Simulation summary

Formula, Space group, Case, Method, Remark, ΔE relative to the P-3m1 ordered structure (50% unlike pairs) [meV per atom]
InScN2, P3m1, -, DFT (LDA), doubtful: it includes the strain energy of another functional's geometry, 18.69
InSnCu2, #164, P-3m1 atomic arrangement with 75% mixed pairs, PET-OMat-S (machine-learned potential), -, -4.285